First-principles data

According to r²SCAN+rVV10, the band of the scissor of NH2 bonded to Si (3 modes per cell) at the reacting site before the step N-H* + Hf(OMe)4 → N-Hf(OMe)3* + MeOH on β-Si3N4(0001) with 6.0 NH2 and 6.0 NH per nm² (1.5 nm² cell) (remark: not checked against measurements) has an infrared intensity (per cell, field normal to the surface) of 94 km/mol.
According to harmonic transition-state theory on RPBE//rev-vdW-DF2, CH₃CH(CH₃)NCCHN(a) → CH₃C(CH₃)NCCHN(a) + H(a) on CoAl(110)-Al/Co has a log10 of the forward rate constant in s⁻¹ (200 °C) of 3.9, a log10 of the forward rate constant in s⁻¹ (300 °C) of 5.5, a log10 of the forward rate constant in s⁻¹ (400 °C) of 6.6 and a log10 of the backward rate constant in s⁻¹ (300 °C, per site at unit coverages) of -1.0.
At the DD-r²SCAN level, Ag replacing Ga in GaN (gallium(III) nitride) (spin-polarized, total moment 2 μB at charge state 0 and 1 μB at charge state -1) (remark: such barriers missed their lab check, and real ones can be far lower) shows a Marcus capture barrier (electron capture at charge 0) of 1.98 eV and a Marcus capture barrier (hole capture at charge -1) of 0.69 eV.
According to PBE0-D3(BJ)//ωB97X-D3(BJ), the gas-phase dissociation RhMe → Rh + CH3 (remark: not checked against measurements; a ground state's spin is unsure; an atom's spin-orbit lowering may be too small) has a bond dissociation energy at 0 K of 2.33 eV.
At the r²SCAN level, interstitial B in 4H-silicon carbide (4H polytype, charge +2, C3v symmetry, atom: the defect's B, with 3 C and 3 Si as neighbours) shows a single-atom (Einstein) wavenumber (stiffest axis, with all other atoms held) of 665 cm-1, a single-atom (Einstein) wavenumber (middle axis, with all other atoms held) of 661 cm-1 and a single-atom (Einstein) wavenumber (softest axis, with all other atoms held) of 421 cm-1.
At the ωB97M-V/SMD//B3LYP-D4 with 12 explicit outer waters plus a DLPNO-CCSD(T) correction found without them level, the aqueous acid–base equilibrium [Sb(C₂H₄NO₂)(OH)₂(H₂O)] ⇌ H⁺ + [Sb(C₂H₄NO₂)(OH)₃]⁻ (ligand, in any protonation state: glycinate) (remark: the same calculation in ωB97M-V/SMD missed its lab check; the method's mean absolute error on like measurements is 1.9 log units; a species may have a lower form) shows a pKa at 25 °C of 7.4.
According to LAK on r²SCAN geometries, an O atom (bonded to 1 In and 2 Ga at 1.81 to 2.08 Å) in InGaZnO₄ in a low-density amorphous state at 5.24 g/cm³ (no defects, quench #5) (remark: such values missed their lab check; a learned potential made the glass) has a quadrupole coupling C_Q of ¹⁷O of 5.42 MHz.
At the ωB97M-V/SMD//B3LYP-D4 level, the third intermediate in the aqueous cleavage of the Si-N bond of Si(NH2)2(OH)-NHSiH3 (a cluster model of silicon nitride) by HF with H3PO4 (3 further explicit waters, etchant at 1 mol/L, its parts already together, associative path; at this point: adduct) shows a Si-N Wiberg bond order (bond to the leaving group) of 0.45, an intrinsic atomic orbital charge on the central Si of 1.81 e, an intrinsic atomic orbital charge on the leaving N of -0.93 e and a Si-F Wiberg bond order (new bond) of 0.48.
According to ωB97M-V//ωB97X-D3(BJ), the gas-phase dissociative electron attachment e⁻ + ZnH(OEt) → Zn(OEt)⁻ + H (remark: not checked against measurements) has a thermochemical threshold energy at 0 K of 1.78 eV.
According to r²SCAN on r²SCAN+rVV10 geometries, a Si atom (in Cl3Si; bonded to 3 Cl, and to O of the surface) of the adsorbed product of the step O-SiMe3* + SiCl4 → O-SiCl3* + SiMe3Cl (earlier: SiMe3(NMe2) binds at O-H and loses NMe2 as HNMe2) on (101) surface of α-cristobalite SiO₂ with a single-silanol density of 4.9 nm⁻² (θ = 0.61 nm⁻²) (remark: the product may have lower forms) has a Bader charge of Si (ground state) of 3.01 e, a Bader charge of Si (with the core hole, counting its charge) of 2.68 e and an adsorbate's gain of Bader electrons with the core hole (which overstates the charge transfer) of 0.22.
According to r²SCAN+rVV10, an N atom (bonded to N and O, and to Ru of the surface) of intact adsorbed N2O on clean (0001) surface of ruthenium (θ = 0.99 nm⁻²) (remark: at best metastable, as a reacted form is lower) has a bond length N-N of 1.36 Å, a bond length N-O of 1.37 Å, a bond length N-Ru (to the surface) of 2.13 Å and a height above the adsorbate-free surface's top heavy atom of 2.0 Å.
At the ωB97M-V//ωB97X-D3(BJ) level, the gas-phase dissociative ionization e⁻ + nPrSH → C2H5 + CH2SH⁺ + 2 e⁻ (parent molecule: 1-propanethiol) (remark: not checked against measurements) shows a thermochemical threshold energy at 0 K of 10.99 eV.
According to RPBE//rev-vdW-DF2, the reaction Rh(CH2CHCHCH2)Cp(g) + 9 (CH3)2NNH2(g) → Rh(s) + 9 CH3NCH2(g) + 9 HCN(g) + 29/2 H2(g) (remark: this method missed its lab check, putting depositions too far uphill) has an electronic reaction energy of 11.69 eV, a reaction free energy with each gas at 1 bar (200 °C) of -8.20 eV, a reaction free energy with each gas at 1 bar (300 °C) of -11.46 eV and a reaction free energy with each gas at 1 bar (400 °C) of -14.77 eV.
According to scalar-relativistic r²SCAN, a pair of neutral Ni and I atoms in vacuum (most stable electronic state found within the spin-unrestricted approach) has an expectation value of S² (1.3 Å apart) of 0.75, an expectation value of S² (1.4 Å apart) of 0.75, an expectation value of S² (1.5 Å apart) of 0.76, an expectation value of S² (1.6 Å apart) of 0.76, an expectation value of S² (1.8 Å apart) of 0.76 and an expectation value of S² (2 Å apart) of 0.77.
According to r²SCAN, an O atom (bonded to 2 Ga and 1 Zn; 3.82 Å from the defect) at interstitial H (charge +1; as a hydroxyl; nearest metals Ga at 2.4 Å, In at 2.6 Å, In at 2.7 Å, In at 2.9 Å and In at 3.0 Å) in amorphous multicomponent oxide with In, Ga and Zn cations in a mole ratio of 1:2:1 (remark: such values missed their lab check; a learned potential made the glass) has a quadrupole coupling C_Q of ¹⁷O of 5.22 MHz and a field-gradient asymmetry η of 0.62.
At the r²SCAN level, Mg on Sc's site at the superlattice intrinsic stacking fault on (111) in Al3Sc [Pm-3m] (with a shift of 1/3[-1-12]) shows a Bader charge of Mg (on the site nearest the fault plane) of 1.59 e, a distance from Mg to its nearest atom (on the site nearest the fault plane) of 2.864 Å, a Bader charge of Mg (far from the fault) of 1.59 e, a distance from Mg to its nearest atom (far from the fault) of 2.883 Å and a relaxation volume (far from the fault) of 1.2 Å³.
According to LAK on r²SCAN geometries, an O atom (bonded to 4 In; to 3 In without the defect; 3.54 Å from the defect) at an O vacancy holding one H (charge -1; as H on metal; the missing O was bonded to 3 In and 1 Ga; nearest metals Ga at 1.3 Å, In at 1.7 Å, In at 2.6 Å, In at 2.6 Å and In at 3.7 Å) in In-Ga-O in the amorphous phase (In:Ga at. ratio 3:1) (remark: such values missed their lab check; a learned potential made the glass; metals trap two of the electrons, and in HSE06 such forms are almost never as stable as charge +1) has a quadrupole coupling C_Q of ¹⁷O of -2.48 MHz.
According to scalar-relativistic r²SCAN, an isolated pair of neutral Al and P atoms (lowest electronic state found) has a highest occupied orbital energy (0.9 Å apart) of -6.78 eV, a highest occupied orbital energy (1 Å apart) of -6.74 eV, a highest occupied orbital energy (1.1 Å apart) of -6.77 eV, a highest occupied orbital energy (1.2 Å apart) of -6.87 eV, a highest occupied orbital energy (1.3 Å apart) of -7.02 eV and a highest occupied orbital energy (1.4 Å apart) of -6.72 eV.
At the LAK on r²SCAN geometries level, an O atom (bonded to 2 In and 1 Ga; 3.49 Å from the defect) at interstitial H (charge -1; as H on metal; nearest metals In at 1.9 Å, In at 2.0 Å, In at 2.4 Å, Ga at 2.7 Å and Ga at 3.2 Å) in amorphous In-Ga oxide (In:Ga = 2:1) (remark: such values missed their lab check; a learned potential made the glass; usually not the lowest form at this charge) shows a quadrupole coupling C_Q of ¹⁷O of 5.76 MHz.
According to r²SCAN, interstitial S in Ge (germanium) (in the lowest-energy configuration along its migration path) (remark: this method missed its lab check) has a lowest principal value of the elastic dipole (positive if it expands the crystal) (charge 0) of 4.0 eV, a middle principal value of the elastic dipole (positive if it expands the crystal) (charge 0) of 5.8 eV and a highest principal value of the elastic dipole (positive if it expands the crystal) (charge 0) of 23.3 eV.
According to optB88-vdW//r²SCAN+rVV10, trichloro(cyclopentadienyl)hafnium adsorbed on bare molybdenum(110) (1.12 nm² surface unit cell) (remark: not checked against measurements; the adsorbed molecule has a nearly broken bond) has a molecular adsorption energy (negative if bound) of -2.82 eV.
According to PBE0-D3(BJ), the gas-phase reaction SiCl(CH3)3 → Si(CH2)(CH3)2 + HCl (remark: the same calculation in ωB97M-V missed its lab check on main-group barriers; the saddle lies below the separated products) has an activation enthalpy at 298 K (one step) of 296.7 kJ/mol and an activation entropy at 298 K and 1 bar (one step) of 19 J/(mol K).
At the r²SCAN+rVV10//rev-vdW-DF2 level, the reaction (Cp)* → CHCHCHCHCH* on Si-terminated C49-TiSi2(021) (axes a < c < b) (remark: the same calculation in rev-vdW-DF2 missed its lab check) shows an activation barrier from the adsorbed reactant of 0.88 eV.
According to DD-PBE0 + transition-state theory with r²SCAN prefactors, hydrogen interstitial defect in a-Ga-Zn-O, Ga/Zn = 1/5 (N = 150 atoms, sample 4) (remark: a learned potential made the glass; the activation energy is too high, to judge by measurements; the highest saddle's energy is only estimated) has an activation energy of the defect's diffusivity (charge +1, 100 to 400 °C) of 1.04 eV and a log10 of the diffusivity's Arrhenius prefactor in cm²/s (charge +1, 100 to 400 °C) of -1.5.